WC gives substitutional lead on the indium site (site 1 of 2) in yttrium scandium indium selenide YSc2In3Se6 (C2/m, monoclinic) (1 out of 9) a computed ε(lowest unoccupied) − ε(highest occupied) of 0.000 eV.
r²SCAN predicts that substitutional mercury on the gallium site (site 2 of 2) in intermetallic VGa3 (I4/mmm, tetragonal) (1 out of 27) has a substitution energy of 1.21 eV.
PBEsol gives a neutral carbon monovacancy (site 2 of 2) in Nb2CN (P3m1, trigonal) (32-atom simulation cell, with respect to the elemental phases) an energy of formation of 1.18 eV.
PBEsol gives a (11-20)-oriented surface of barium zirconium phosphide BaZrP2 (R-3m, rhombohedral) (7.8 Å thick layer) a computed band gap of 0.23 eV.
HSE06 gives P substituting for C in SnSi3CGe3 (Pmm2) (1 in 4) a DOS within ~0.4 eV of EF of 0.100 states/eV per atom.
HSE06 predicts that a (001)-oriented surface of sodium niobium selenide Na3NbSe4 (I-43m, cubic) (14.7 Å thick layer) has a conduction band minimum below the vacuum level of 4.11 eV.
HSE06 gives ZrGe2N4 (R3m, rhombohedral) a computed widest DOS gap near the Fermi level EF of 2.072 eV and a computed ε(lowest unoccupied) − ε(highest occupied) of 2.072 eV.
HSEsol predicts that a (001)-oriented surface of zinc arsenide ZnAs2 (P4_32_12, tetragonal) (4.8 Å thick layer) has a computed direct band gap of 2.287 eV. Experiment gives bulk ZnAs2 (P21/c) a band gap of 0.92 eV.
PBEsol+DMFT predicts that the calcium magnesium cobalt sulfide Ca4Mg3CoS8 (Fmm2, orthorhombic) has a computed band gap of 2.12 eV.
HSE12 gives the (100) surface of CaMg5La2 (I4/mmm) (12.4 Å film) a computed band gap of 0.00 eV.
LDA gives substitutional antimony on the selenium site in W3Se2Te4 (P-6m2, hexagonal) (1 out of 8) (remark: doubtful: it includes the strain energy of another functional's geometry) a substitution energy of 1.78 eV.
HSE06 gives Cs3KLi2Sb2 (Pm) a density of 3.436 g cm⁻³, a mean nearest-neighbour (NN) spacing of 3.258 angstrom, a unit-cell parameter a of 6.954 angstrom, a unit cell dimension b of 6.617 angstrom, a lattice parameter c of 7.555 angstrom and a ∠(a, c) of the conventional cell of 104.8 deg.
HSE06 predicts that Ti substituting for In in AuIn2 (Fm-3m) (1 in 16) has a DOS within ~0.4 eV of EF of 0.341 states/eV per atom.
BEEF-vdW predicts that intermetallic Nb8Ni(100) (I4/mmm, tetragonal) (4.8 Å thick layer) (remark: doubtful: it includes the strain energy of another functional's geometry) has a specific surface energy of 2.61 J/m^2.
LDA gives TiMo7 (P2/m) a DOS within ~0.4 eV of EF of 0.600 states/eV per atom.
HSE06 predicts that substitutional bismuth on the ruthenium site in strontium titanium ruthenium oxide Sr2TiRuO6 (Fm-3m, cubic) (1 out of 4) has a DOS within ~0.4 eV of EF of 0.007 states/eV per atom, a cell spin magnetic moment of 7 Bohr magnetons and a largest local spin magnetic moment μ_spin of 1.649 Bohr magnetons.
OFR2 gives V4Au2CN (P-3m1) (remark: doubtful: it includes the strain energy of another functional's geometry) an enthalpy of formation of -0.62 eV/atom.
r²SCAN gives MgIn8 (I4/mmm) a unit-cell parameter a of 9.550 angstrom, a lattice parameter c of 5.035 angstrom, a density of 6.820 g cm⁻³, a mean nearest-neighbour (NN) spacing of 3.168 angstrom and a minimum distance between any two atoms of 3.157 angstrom.
PBEsol gives intermetallic Sc4Au2AgGa (R-3m, rhombohedral) a second-order elastic constant C33 of 180.2 GPa, a second-order elastic constant C44 of 32.43 GPa, a Poisson's ratio (Voigt–Reuss–Hill average) of 0.339, an aggregate compressional wave velocity VP of 4.310 km s⁻¹, a S-wave velocity of the polycrystalline material of 2.129 km s⁻¹ and an elastic Debye temperature θD of 267.2 K.
r²SCAN predicts that substitutional aluminum on the cadmium site (next to 1 S, 1 Se and 2 Te) in Cd4SSe2Te (Pma2, orthorhombic) (1 out of 16) has a substitution energy of 0.43 eV.
WC predicts that intermetallic Ni3Pt (P6_3/mmc, hexagonal) has a magnetization M of 0.60 μB/atom. As measured, Ni0.75Pt0.25 (alloy) has a saturation moment per atom of 0.44 μB.
r²SCAN predicts that HgZnCdSSe2 (P1, triclinic) has an elastic Debye temperature θD of 200.5 K.
HSE06+D3 gives a sheet of ZrSSe (P2/m, monoclinic) (2 monolayers) a cleavage energy Ecl of 0.26 J/m^2.
PBEsol gives CsCl-type GdAl a DOS within ~0.2 eV of EF of 0.456 states/eV per atom, a mean carrier speed at the Fermi energy of 4.170 10⁵ m/s, a spin polarization near EF of -25.56 % and a largest local spin magnetic moment μ_spin of 6.811 Bohr magnetons.